We ran HSE06+D3 on CO2 [Pbcn] (remark: doubtful) and found that its hole effective mass (harmonic mean over directions) is 3.468 m₀.

We ran r2SCAN meta-GGA on InSe6TlZn3 [R3] and found that its hole effective mass (harmonic mean over directions) is 0.385 m₀.

When Cl3Na [R-3m] (-0.5% [1-100] uniaxial strain) is calculated with DFT (PBEsol) (remark: doubtful), the hole effective mass (harmonic mean over directions) is 2.340 m₀.

When Al2K2SSe3 [Pm] is calculated with r2SCAN meta-GGA (remark: doubtful), the hole effective mass (harmonic mean over directions) is 2.138 m₀.

We ran optB86b-vdW on Na2NbO4Tl [I-42m] and found that its hole effective mass (harmonic mean over directions) is 2.708 m₀.

When Ta2O5 [C2/m] is calculated with rev-vdW-DF2 (remark: doubtful), the hole effective mass (harmonic mean over directions) is 2.098 m₀.

We ran DFT (PBEsol) on CuF4Sc [P-43m] (pressure: 4 GPa) (remark: doubtful) and found that its hole effective mass (harmonic mean over directions) is 7.905 m₀.

When MgCd5Se6 [C222] is calculated with GLLB-SC, the hole effective mass (harmonic mean over directions) is 0.320 m₀.

When bcc Ar [Im-3m] is calculated with PBEsol+D3(BJ) (remark: doubtful), the hole effective mass (harmonic mean over directions) is 2.779 m₀.

We ran r2SCAN+D4 on C3H12GaN [R3m] (pressure: 8 GPa) (remark: doubtful) and found that its hole effective mass (harmonic mean over directions) is 0.996 m₀.

We ran DFT (PBEsol) on BGaMgSSe2Te [P1] (remark: doubtful) and found that its hole effective mass (harmonic mean over directions) is 1.042 m₀.

When CdCl6InK [P312] (constrained to the RbCdInCl6 lattice) is calculated with r2SCAN meta-GGA (remark: doubtful), the hole effective mass (harmonic mean over directions) is 5.524 m₀.